First-principles data

Compound	Symmetry	Method	Magnetic moment [Bohr magnetons per atom]
VMoN$_2$	P6$_3$/mmc	r2SCAN meta-GGA	0.00
Rb$_2$NiP$_2$	Cmcm	r²SCAN+rVV10	0.00
YGaBr	P$\bar{3}$m1	r²SCAN+rVV10	0.00
YbSn3	Pm-3m	r2SCAN meta-GGA	0.00
NbN	Fm-3m	r2SCAN meta-GGA	0.00
KHg$_2$ScO$_4$	C2/m	r2SCAN meta-GGA	0.00
Zn$_3$PI$_3$	P3$_1$	r²SCAN+rVV10	0.00
MoO3·H2O	Cm	r²SCAN+rVV10	0.00
Pd$_2$PtTl$_2$In	Cmmm	r2SCAN meta-GGA	0.00
AgCu$_3$Ga$_6$O$_9$	P2$_1$/m	r2SCAN meta-GGA	0.00
NaNbTeS	P-3m1	r2SCAN meta-GGA	0.00
SrCd$_2$	P6$_3$/mmc	r2SCAN meta-GGA	0.00